Computed values

[optB88-vdW] Ir7Ga [Fm-3m], Hg substituting for Ga, 1 in 4 (remark: doubtful): average DOS within approximately ±0.4 eV of the Fermi level = 0.826 states/eV per atom
[optB86b-vdW] A15 tungsten, Cd_W (14-fold site), 1/32 substitution: average DOS within approximately ±0.4 eV of the Fermi level = 0.479 states/eV per atom
[DFT-PBEsol] Sn3AsTe2 [C2/m]: average DOS within approximately ±0.4 eV of the Fermi level = 0.435 states/eV per atom, Voigt–Reuss–Hill shear modulus = 21.78 GPa, Young's modulus (Voigt–Reuss–Hill average) = 57.53 GPa, VRH Poisson's ratio = 0.320, longitudinal wave velocity of the polycrystalline aggregate = 3.496 km s⁻¹, polycrystalline shear wave velocity = 1.798 km s⁻¹
[DFT (r2SCAN)] CrAu3 [I4/mmm], N_i (q = 0), supercell of 32 atoms: average DOS within approximately ±0.4 eV of the Fermi level = 0.329 states/eV per atom, spin polarization P close to the Fermi level = -12.49 %, total spin moment m_s of the cell = 2.17 μB, highest spin magnetic moment among all atomic sites = 3.874 μB
[HSE03] Mg9In2Sn [P4/mmm]: average DOS within approximately ±0.4 eV of the Fermi level = 0.349 states/eV per atom
[DFT (LDA)] KCuFCl2 [I4/mcm], Se_Cl, 1/12 substitution: average DOS within approximately ±0.4 eV of the Fermi level = 0.364 states/eV per atom
[MS1] Hf2GaC [R3m], Hf_Ga (q = 0), supercell of 28 atoms: average DOS within approximately ±0.4 eV of the Fermi level = 0.455 states/eV per atom
[rVV10] TaWSe3Te [Imm2], V_W (q = 0), supercell of 24 atoms: average DOS within approximately ±0.4 eV of the Fermi level = 0.548 states/eV per atom
[DFT-PBEsol] Zr3GaO [Cmcm], V_Ga (q = 0), supercell of 30 atoms: average DOS within approximately ±0.4 eV of the Fermi level = 0.642 states/eV per atom
[r2SCAN+rVV10] TiMo3Se8 [Pmm2]: average DOS within approximately ±0.4 eV of the Fermi level = 0.327 states/eV per atom
[DFT-PBEsol] Mg2AgGa8 [Cmmm], Ge_Ga (site 3 of 3), 1/24 substitution: average DOS within approximately ±0.4 eV of the Fermi level = 0.358 states/eV per atom
[hybrid DFT (HSE06)] VCrB2 [Amm2], Vac_V (q = 0), supercell of 28 atoms: average DOS within approximately ±0.4 eV of the Fermi level = 0.268 states/eV per atom
[WC] dizirconium silicide (Zr2Si) [I4/mcm], Nb_Si, 1/8 substitution: average DOS within approximately ±0.4 eV of the Fermi level = 0.761 states/eV per atom
[OFR2] MoNi2Si3 [Pmc21]: average DOS within approximately ±0.4 eV of the Fermi level = 0.263 states/eV per atom
[HSEsol] HfTiIr4Zn2 [P4/mmm] (remark: doubtful): average DOS within approximately ±0.4 eV of the Fermi level = 0.100 states/eV per atom
[HSE06+D3(BJ)] TaMoS4 [P1], V_S (q = 0) (site 4 of 4), supercell of 36 atoms: average DOS within approximately ±0.4 eV of the Fermi level = 0.253 states/eV per atom